DFT results

When D1a WNi₄ (-2.4% axial strain in the [110] direction) is calculated with MEAM (force field) (remark: without LO-TO splitting), the highest-frequency Γ mode without LO–TO splitting is 319 cm-1. When NiAs-type scandium monotelluride (uniaxial [112̄0] strain of +3%, laterally clamped) is calculated with DFT (LDA) (remark: without LO-TO splitting), the highest-frequency Γ mode without LO–TO splitting is 225 cm-1. We ran PET-MAD-S 1.6 (machine-learned potential) on CsRbGeCl₄ (I4mm, no. 107) (+2% axial strain in the [110] direction) and found that its cell volume per atom is 33.2 Å³ per atom. When Ag₄Sn (I4/m, no. 87) is calculated with vdW-DF-cx (remark: doubtful: it includes the strain energy of another functional's geometry), the formation energy is -0.02 eV/atom. When BaCu₂SiS₄ (I4̄2m, no. 121) is calculated with DFT-PBEsol, the formation energy is -0.93 eV/atom. We ran LMBJ on CdZn2In2O6 (R3m) and found that its calculated energy gap is 2.16 eV. When Zn₂Pd₃PtSi₄ (C2, no. 5) is calculated with DFT-PBEsol, the formation energy is -0.45 eV/atom. When Cd2Hg2ZnS5 (R3m) is calculated with PET-MAD-S 1.6 (machine-learned potential) (remark: without LO-TO splitting), the highest-frequency Γ mode without LO–TO splitting is 322 cm-1.